bare C54-TiSi2(001), Ti atom (in Cl3Ti; bonded to 3 Cl, and to 2 Si and 2 Ti of the surface) of reacted TiCl4 (split into Cl3Ti (on Si and Ti) and Cl (on Ti)), coverage 0.64 per nm² by r²SCAN+rVV10 (remark: the thin slab distorts; the surface is metastable, as it has a lower form; other products may be lower) -> height above the adsorbate-free surface's top heavy atom 2.0 Å
amorphous HfO2 with 6.7 OH groups/nm², O atom (bonded to C and Si; O-C 1.42 Å, O-Si 1.64 Å) of intact adsorbed Si(OEt)4, adsorbate coverage of 0.84 per nm² by r²SCAN+rVV10 (remark: one small patch, and a learned potential made the glass; a bond of the surface opens) -> height above the adsorbate-free surface's top heavy atom 0.6 Å
bare (111)-oriented iridium surface, O atom (in C4CrO4; bonded to C; O-C 1.17 Å) of reacted Cr(CO)6 (split into C4CrO4 (on Ir) and 2 × CO (on Ir)), adsorbate coverage of 0.98 per nm² by r²SCAN+rVV10 (remark: other products may be lower) -> height above the adsorbate-free surface's top heavy atom 2.8 Å
bare CoSi2(111), ending in a Si-Co-Si trilayer, Mo atom (in Cl3Mo; bonded to 3 Cl, and to 4 Si and 3 Co of the surface) of reacted MoCl5 (split into Cl3Mo (on Co and Si), Cl (on Co and Si) and Cl (on Si)), coverage 0.91 per nm² by r²SCAN+rVV10 (remark: other products may be lower) -> height above the adsorbate-free surface's top heavy atom 0.9 Å
hydrogen-passivated Si0.5Ge0.5(100)-2×1 surface (one H on each dimer atom), F atom (bonded to Si of the surface; F-surface Si 1.62 Å; one of 2 alike) of reacted ClF3 (split into Cl (on Si) and 3 × F (on Si)), adsorbate coverage of 0.82 per nm² by r²SCAN+rVV10 (remark: one random arrangement of the alloy; other products may be lower) -> height above the adsorbate-free surface's top heavy atom 0.5 Å
bare (0001)-oriented ruthenium surface, C atom (bonded to 2 C and N, and to Ru of the surface; C-C 1.42 to 1.44 Å, C-N 1.42 Å, C-surface Ru 2.35 Å) of intact adsorbed benzotriazole, adsorbate coverage of 0.99 per nm² by r²SCAN+rVV10 -> height above the adsorbate-free surface's top heavy atom 2.1 Å
dehydrated a-SiO2 surface carrying free OH groups (1.4 per nm²) alongside strained, exposed Si atoms, O atom (bonded to C and Si, and to Si of the surface; O-C 1.44 Å, O-Si 1.92 Å, O-surface Si 1.75 Å) of intact adsorbed Si(nPr)(OMe)3, adsorbate coverage of 0.69 per nm² by r²SCAN+rVV10 (remark: one small patch, and a learned potential made the glass; the surface is metastable, as it has a lower form) -> height above the adsorbate-free surface's top heavy atom 0.2 Å
bare AlN(10-10), O atom (in C5H7O2; bonded to C, and to Al of the surface; O-C 1.37 Å, O-surface Al 1.75 Å) of reacted acetylacetone (enol) (split into C5H7O2 (on Al and N) and H (on N)), coverage 1.08 per nm² by r²SCAN+rVV10 (remark: other products may be lower) -> height above the adsorbate-free surface's top heavy atom 1.8 Å